- Cr2GaSe4 [Fd-3m], neutral Ga monovacancy, 28-atom cell, from the pure elements: r²SCAN (remark: doubtful: it includes the strain energy of another functional's geometry) energy of formation -0.30 eV
- Ta13Mo3 [Amm2], neutral Mo monovacancy (next to 1 Mo and 7 Ta), 32-atom cell, Ta-rich: HSE06 (remark: doubtful: it includes the strain energy of another functional's geometry) energy of formation 3.16 eV
- YScSe2 [P4/mmm], neutral Y interstitial, 32-atom cell, from the pure elements: PBEsol (remark: doubtful: a label or description may not fit the structure that was computed) energy of formation 2.83 eV
- Cs3PS3 [R3m], neutral S monovacancy, 28-atom cell, from the pure elements: PBEsol energy of formation 2.30 eV
- Ba2TiTaO6 [Fm-3m], neutral Ta-on-Ti antisite, 40-atom cell, from the pure elements: MACE-MPA-0 (machine-learned potential) energy of formation 1.65 eV
- Sn3Si4Ge7 [Imm2], neutral Ge antisite on the Si site (site 1 of 4), 28-atom cell, from the pure elements: PET-OMAD-S (machine-learned potential) energy of formation -0.07 eV
- Zr3Pd3NiAs4 [Pm], neutral Pd monovacancy (next to 4 As), 33-atom cell, from the pure elements: PBEsol energy of formation 1.09 eV
- Al7As4Sb3 [Imm2], neutral Al monovacancy (site 1 of 4), 28-atom cell, from the pure elements: HSE06 (remark: doubtful: it includes the strain energy of another functional's geometry) energy of formation 4.22 eV
- Ta2W5MoN8 [P1], neutral W vacancy (site 2 of 5), 32-atom cell, from the pure elements: MACE-MPA-0 (machine-learned potential) energy of formation 0.08 eV
- Cd5ZnTe6 [Pm], neutral interstitial H, 24-atom cell, from the pure elements: HSE06 (remark: doubtful: it includes the strain energy of another functional's geometry) energy of formation 2.06 eV
- Mg2Ag3Cd3 [P-6m2], neutral Ag antisite on the Mg site (site 2 of 2), 24-atom cell, from the pure elements: PBEsol energy of formation 0.41 eV
- LaHf2Pd9 [P4/mmm], neutral Pd monovacancy (site 3 of 4), 24-atom cell, from the pure elements: HSE06 (remark: doubtful: it includes the strain energy of another functional's geometry) energy of formation 2.62 eV
- Ca2Pt7GaP3 [I-4m2], neutral Ga antisite on the Pt site (site 1 of 4), 26-atom cell, from the pure elements: r²SCAN energy of formation 0.93 eV
- Sr2Ag3AlSn4 [P-4m2], neutral Ag monovacancy (5-fold site), 30-atom cell, from the pure elements: BEEF-vdW (remark: doubtful: it includes the strain energy of another functional's geometry) energy of formation 0.14 eV
- Ti4CrCN4 [R-3m], neutral Ti antisite on the Cr site, 40-atom cell, from the pure elements: r2SCAN+rVV10 energy of formation -2.13 eV
- Ag8SeTe3 [P1], neutral Ag vacancy (next to 3 Ag, 1 Se and 3 Te), 24-atom cell, from the pure elements: PBEsol energy of formation 0.25 eV
- CaZn3F8 [Cm], neutral F monovacancy (site 4 of 8), 36-atom cell, from the pure elements: LDA (remark: doubtful: it includes the strain energy of another functional's geometry) energy of formation 5.54 eV
- HfZrSn2O8 [Pm], neutral O vacancy (next to 2 Sn and 1 Zr), 24-atom cell, from the pure elements: PBEsol energy of formation 3.81 eV
- LaPdGa5 [P4/mmm], neutral Ga monovacancy (3-fold site), 28-atom cell, from the pure elements: PET-OMAD-S (machine-learned potential) energy of formation 0.70 eV
- Ba4Ag3Cu [Pmm2], neutral interstitial C, 32-atom cell, from the pure elements: LDA (remark: doubtful: it includes the strain energy of another functional's geometry) energy of formation 1.69 eV
- Ti5In2Sn [I4/mmm], neutral Sn monovacancy, 40-atom cell, from the pure elements: r2SCAN+rVV10 energy of formation 4.87 eV
- La5Rh2Ge [Fmmm], neutral Ge antisite on the Rh site, 32-atom cell, from the pure elements: PBEsol energy of formation -0.40 eV
- In3Ga3AsSb5 [P3m1], neutral In monovacancy (site 1 of 3), 36-atom cell, from the pure elements: r²SCAN (remark: doubtful) energy of formation 2.38 eV
- Sr5Al6 [P-6m2], neutral Sr monovacancy (5-fold site), 33-atom cell, Al-rich: HSE06 (remark: doubtful: it includes the strain energy of another functional's geometry) energy of formation 1.86 eV